With r²SCAN+D4, we obtain for Ga3Sb2HTe [Cmc21] a calculated band gap of 1.07 eV.
With DD-r²SCANH with spin-orbit coupling, we obtain for CsGaI4 [I-42m] a calculated band gap of 4.78 eV.
Calculations on Li2IrTlH6 [R-3] with r²SCAN+rVV10 yield a formation energy per atom of -0.31 eV per atom.
Calculations on orthorhombic Na<sub>2</sub>Si<sub>2</sub>Se<sub>5</sub> [Cmcm, #63] with HSE06 yield a calculated band gap of 3.50 eV.
With r2SCAN, we obtain for monoclinic ScBr<sub>2</sub>O<sub>6</sub>Cl [C2, #5] a formation energy per atom of -0.67 eV per atom.
With Boltzmann equation in r²SCAN+rVV10, we obtain for orthorhombic Bi<sub>2</sub>SrS<sub>4</sub> [Pnma, #62] (temperature: 300) an orientation-averaged phonon thermal conductivity at 300 K from r²SCAN Boltzmann transport calculations of 0.91 W/(m·K), a minimum principal component of κ<sub>ph</sub>(300 K) from the BTE at the r²SCAN level of 0.63 W/(m·K), a lattice thermal conductivity anisotropy ratio κ<sub>max</sub>/κ<sub>min</sub> at 300 K (BTE, r2SCAN) of 2.23, a mean relative phonon linewidth at 300 K (dispersion-corrected r2SCAN) of 6.3 % and a relative coherence contribution to the lattice thermal conductivity at 300 K (dispersion-corrected r2SCAN) of 35 %.
With r²SCAN+rVV10, we obtain for tetragonal B<sub>2</sub>TeSe<sub>4</sub> [I4/m, #87] a formation energy per atom of -0.14 eV per atom.
Calculations on tetragonal SnTl<sub>4</sub>O<sub>4</sub> [I4<sub>1</sub>/a, #88] with r2SCAN yield a calculated band gap of 2.18 eV.
With r2SCAN, we obtain for trigonal Ba<sub>2</sub>Na<sub>3</sub>N [P-3m1, #164] a formation energy per atom of -0.29 eV per atom.
Calculations on KCdAs [P4/nmm] with r²SCAN+rVV10 yield a calculated density of 4.65 g/cm³, an energy relative to the most stable decomposition products of -116 meV/atom and a cohesion energy of 2.33 eV per atom.
Calculations on trigonal SnPb<sub>2</sub>TeSe<sub>2</sub> [P-3m1, #164] with derived from perturbation theory for the dielectric response (r²SCAN) yield a maximum principal refractive index n<sub>max</sub> of 4.97 and a mean Born dynamical charge on Pb of 5.44 e.
With r2SCAN, we obtain for trigonal CuTeSe [P3m1, #156] a magnetic moment of 0.00 μ_B/atom.
Calculations on tetragonal Ir<sub>2</sub>La<sub>2</sub>Si<sub>2</sub>I [I4/mmm, #139] with r²SCAN+rVV10 yield a formation energy per atom of -1.17 eV per atom.
Calculations on trigonal Nb<sub>3</sub>CaBa<sub>2</sub>O<sub>9</sub> [P-3m1, #164] with r2SCAN yield a formation energy per atom of -3.06 eV per atom.
Calculations on orthorhombic NbLiB<sub>4</sub> [Immm, #71] with PBE yield a magnetic moment of 0.00 μ_B/atom.
With r2SCAN, we obtain for trigonal V<sub>3</sub>Nb<sub>2</sub>K<sub>3</sub>O<sub>14</sub> [P31m, #157] a formation energy per atom of -2.57 eV per atom.
Calculations on hexagonal AuTa<sub>2</sub>C [P6<sub>3</sub>/mmc, #194] with phonons alone in r²SCAN, at 300 K yield an electron λ<sub>mfp</sub> (300 K, r2SCAN) of 5.8 nm.
Calculations on YCuAl3 [I4mm] with phonons alone in r²SCAN, at 300 K yield an electron λ<sub>mfp</sub> (300 K, r2SCAN) of 17.0 nm.
With r²SCAN+rVV10, we obtain for rhombohedral NaGeBr<sub>3</sub> [R3c, #161] a calculated min. direct gap of 2.72 eV.
Calculations on monoclinic WAlO<sub>4</sub> [C2/m, #12] with r2SCAN (remark: without LO-TO splitting) yield a highest Γ-point phonon frequency of 895 cm⁻¹.
Calculations on rhombohedral NaPS<sub>3</sub> [R3c, #161] with r²SCAN+rVV10 yield a calculated density of 2.00 g/cm³, an energy relative to the most stable decomposition products of 76 meV/atom and a cohesion energy of 3.40 eV per atom.
Calculations on orthorhombic KOCN [Ima2, #46] (gap: HSE06, wavelength: 589, thickness: 500) with r²SCAN with independent particles and HSE06's gap yield a spread in the absorption edge across light polarizations of 1.00 eV, an abs. coeff. (589 nm) of 0.00 per μm, an ion-clamped dielectric constant within the independent-particle approximation (IPA) of 2.51 and an Abbe coefficient of 54.1.
Calculations on orthorhombic CuYSi<sub>2</sub> [Cmcm, #63] with r2SCAN yield a calculated density of 5.14 g/cm³, an energy relative to the most stable decomposition products of 52 meV/atom, a cohesion energy of 4.95 eV per atom and a DOS(E<sub>F</sub>) of 0.18 per eV per atom.
With r2SCAN, we obtain for tetragonal ZnLiPS<sub>4</sub> [I-4, #82] a calculated density of 2.57 g/cm³, an energy relative to the most stable decomposition products of -11 meV/atom and a cohesion energy of 3.40 eV per atom.
Calculations on BaAl2TeI6 [P1] with r2SCAN yield a volume of 44.2 Å³ per atom.
Calculations on K4TiSiS6 [Cm] with r2SCAN yield a magnetic moment of 0.00 μ_B/atom.
Calculations on orthorhombic MgOHF [Pnma, #62] with r²SCAN+rVV10 yield a magnetic moment of 0.00 μ_B/atom.
With strained cells' levels (r²SCAN, without spin-orbit coupling), we obtain for wurtzite ZnS [P6<sub>3</sub>mc, #186] (temperature: 300, bands: hse06, carriers: holes, doping: 19) a valence-band deformation potential of 1.9 eV.
Calculations on cubic AlRhLiSi [F-43m, #216] with r2SCAN yield a magnetic moment of 0.00 μ_B/atom.
Calculations on monoclinic Ti<sub>2</sub>SrBaO<sub>6</sub> [Cm, #8] with r2SCAN yield a clamped-ion dielectric permittivity ε(∞) of 5.38, a frequency of the lowest-lying optic mode at the zone centre of 103 cm⁻¹, a wavenumber of the highest vibrational mode at the Brillouin zone center with TO–LO splitting of 796 cm⁻¹ and an average frequency of the IR-active modes of 161 cm⁻¹. As measured, Ba0.5Sr0.5TiO3 (alloy, Pm-3m) has an electronic permittivity of 5.43 (298 K, square of refractive index, film deposited at 25% OMR, refractive index squared).
Calculations on orthorhombic Ru<sub>2</sub>PrB<sub>2</sub> [Fddd, #70] with r2SCAN yield a calculated density of 8.11 g/cm³, an energy relative to the most stable decomposition products of -72 meV/atom and a DOS(E<sub>F</sub>) of 0.41 per eV per atom.
Calculations on triclinic BaK<sub>6</sub>P<sub>8</sub>O<sub>20</sub> [P-1, #2] with a learned potential, harmonic, on a structure that the potential relaxed and DFT didn't yield a MLIP-predicted lowest ω<sub>opt</sub>(Γ) (< 0 if imaginary) of 39 cm⁻¹, a MLIP highest zone-center phonon frequency without the non-analytical correction of 1337 cm⁻¹, a lowest cell-doubling zone-boundary phonon frequency (MLIP, imaginary modes shown as negative) of -23 cm⁻¹, a wavenumber of the largest imaginary mode from a machine-learned force field (written as negative, 0 if absent) of -23 cm⁻¹ and a highest phonon frequency from a machine-learned interatomic potential of 1340 cm⁻¹.